Calculated properties

| compound | space group | case | functional | remark | result | experiment |
|---|---|---|---|---|---|---|
| GeSi$_{11}$ | P1, triclinic | Ga$_{\mathrm{Si}}$ defect (site 4 of 6), 1 in 33 | PBE | - | substitution energy 0.7 eV | - |
| InScN2 | Cm | neutral N vacancy (site 3 of 6), 36-atom cell, from the pure elements | r2SCAN+D3(BJ)-ATM | doubtful: it includes the strain energy of another functional's geometry | E$_{form}$ 2.8 eV | - |
| ordered Si$_{0.125}$Ge$_{0.875}$ | P$\bar{4}$3m, cubic | - | GFN1-xTB (tight binding) | - | incompressibility 71 GPa | - |
| (010) MoTi$_3$N$_2$ surface | Imm2, orthorhombic | 8.3 Å film | r²SCAN | - | DOS near E$_F$ (about ±0.2 eV) 0.807 states/eV per atom | - |
| MoHfN$_2$O$_2$ | C2/m, monoclinic | - | PBEsol | - | calculated minimum direct band gap 1.036 eV | - |
| Li$_3$Cl$_2$I | I4/mmm, tetragonal | - | PBE0@PBE | - | calculated minimum direct band gap 6.705 eV | - |
| (11$\bar{2}$0) NiPtSi surface | P3m1, trigonal | 5.8 Å film | r2SCAN+rVV10 | - | DOS near E$_F$ (about ±0.2 eV) 0.619 states/eV per atom | - |
| SnZrS$_2$Se$_2$ | Pm, monoclinic | - | PET-OMat-S+D3(BJ) (machine-learned potential) | - | cell volume per atom 24 Å³/atom | - |
| (101) iron hemiboride surface | I4/mcm, tetragonal | 6.4 Å film | r²SCAN | - | work function Φ 4.2 eV | Fe2B (I4/mcm): work function 3.3 eV |
| (100) lutetium nickel borocarbide surface | I4/mmm, tetragonal | 5.2 Å film | r²SCAN | doubtful: it includes the strain energy of another functional's geometry | E$_{surf}$ 2.5 J m⁻² | - |
| InSc$_3$ | - | slab cut parallel to the (111) plane, about 8 Å thick, with Al for the outermost In | PBEsol | - | work function Φ 3.7 eV | - |
| dibismuth tritelluride | R$\bar{3}$m, rhombohedral | isolated sheet, 1 layer | LDA | - | CBM depth below vacuum 4.6 eV | Bi2Te3 (R-3m): electron affinity 5.2 eV |
| alpha-quartz GeO2 | P3221 | (0001) surface, 7.6 Å film | PBEsol | - | CBM depth below vacuum 5.4 eV | - |
| (0001) nickel disilicide surface | P$\bar{3}$m1, trigonal | 10.6 Å film | revPBE | - | work function Φ 5.3 eV | NiSi2 (Fm-3m): work function 5.03 eV |
| Ge$_2$SiN$_4$ | I$\bar{4}$2d, tetragonal | C$_{\mathrm{N}}$ defect, 1 in 16 | PBE | - | substitution energy 2.4 eV | - |
| Mg2CdZnO4 | P4mm | neutral Zn vacancy, 32-atom cell, from the pure elements | SevenNet-l3i5 (machine-learned potential) | - | E$_{form}$ 3.2 eV | - |
| wurtzite AlAs | P63mc | Sn substituting for Al, 1 in 24 | LDA | doubtful: it includes the strain energy of another functional's geometry | substitution energy 1.7 eV | - |
| Zr$_3$S$_2$Se$_4$ | P$\bar{3}$m1, trigonal | - | PBE0@PBE | - | calculated width of the largest electronic gap close to E$_F$ 1.858 eV; calculated ε(lowest unoccupied) − ε(highest occupied) 1.858 eV | - |
| Zn$_3$Cd$_2$MgO$_6$ | Pmmm, orthorhombic | - | PBEsol | - | ΔE$_f$ -1.4 eV/atom | - |
| ordered Hg$_{0.5}$Zn$_{0.5}$S | P6$_3$mc, hexagonal | Au$_{\mathrm{Hg}}$ defect, 1 in 8 | WC | doubtful: the moment doesn't fit the electron count, so bands are partly filled on this k-mesh | cell spin magnetic moment 0.555 μB; maximum local spin moment 0.134 μB | - |
| (010) AlGaInAs$_3$ surface | Imm2, orthorhombic | 8.3 Å film | PBEsol | - | CBM depth below vacuum 4.0 eV | - |
| L12 NiFe$_3$ | - | - | MACE-MPA-0 (machine-learned potential) | - | cell volume per atom 12 Å³/atom | - |
| LiZr | P4/nmm, tetragonal | - | PBEsol | - | ΔE$_f$ 0.1 eV/atom | - |
| FeB-type LaSi | Pnma | - | r²SCAN | doubtful: it includes the strain energy of another functional's geometry | ΔE$_f$ -0.8 eV/atom | formation enthalpy -130 kJ/mol (298 K) |
| Ta$_6$ZrC$_7$ | R$\bar{3}$m, rhombohedral | Mo$_{\mathrm{Ta}}$ defect (site 1 of 3), 16.7% Mo | PBEsol | - | DOS near E$_F$ (about ±0.4 eV) 0.329 states/eV per atom | - |
| InGaTe2 | R-3m | (11-20) surface, 4.3 Å film | PBE | - | CBM depth below vacuum 4.7 eV | - |
| ordered GaAs$_{0.5}$Sb$_{0.5}$ | P3m1, trigonal | P$_{\mathrm{As}}$ defect (site 3 of 3), 1 in 9 | PET-OMAD-S (machine-learned potential) | - | substitution energy 0.0 eV | - |
| GeSiO$_2$S$_2$ | C2, monoclinic | - | PBEsol | - | unit-cell edge length a 7.655 Å; lattice parameter b 7.952 Å; c-axis lattice parameter 7.364 Å | - |
| bct elemental silicon | I4/mmm, tetragonal | - | r²SCAN | - | hole effective mass (harmonic mean over directions) 0.258 m_0 | Si (phase not stated): hole mass 0.16 m_e (smallest effective mass) |
| ZrInCN | - | slab cut parallel to the (110) plane, about 9 Å thick (on the ordered crystal's own axes) | PBE | - | DOS near E$_F$ (about ±0.2 eV) 0.211 states/eV per atom | - |
| alpha-aluminium sulphide | P6$_1$, hexagonal | V$_{\mathrm{S}}^{0}$ defect (site 2 of 3), 30-atom cell, Al-rich | SevenNet-0+D3(BJ) (machine-learned potential) | - | E$_{form}$ 1.6 eV | - |
| Cd5S3Se2 | R3m | Cl substituting for S (site 1 of 3), 11.1% Cl | LDA | - | calculated width of the largest electronic gap close to E$_F$ 0.463 eV; calculated ε(lowest unoccupied) − ε(highest occupied) 0.000 eV | - |